| Formula | Symmetry | System | Theory | Result |
|---|---|---|---|---|
| Sc3SeI7 | No. 156 | - | HSE06 | theoretical band-gap energy 2.6 eV |
| Mn2La2Sr5O10 | No. 166 | - | r²SCAN+U | ρ_calc 5.28 g/cm³; energy above the lowest-energy combination of other phases 42 meV atom⁻¹ |
| Na(PF6)Ar | F-43m | - | PBE | net magnetic moment μ 0.0 μ_B/atom |
| WCrOF4 | No. 2 | - | r²SCAN+U | ρ_calc 6.43 g/cm³; energy above the lowest-energy combination of other phases 117 meV atom⁻¹ |
| AlVLiH6 | No. 163 | - | r2SCAN | largest local moment 1.92 Bohr magnetons; μ0M 0.00 T; energy change from FM to the most stable non-FM ordering -43 meV per magnetic atom |
| OsNiS4 | No. 14 | - | a test of r²SCAN's magnetic order (no splitting calculated) | mean AM spin splitting at the HSE06 level 0.000 eV |
| YPtAl | P-62m | compare: structure | RPBE | V0 (RPBE) 20.38 Å³ per atom; RPBE formation energy -1.118 eV per atom |
| NaLiCO3 (lithium sodium carbonate) | No. 1 | - | HSE06 | theoretical band-gap energy 6.7 eV |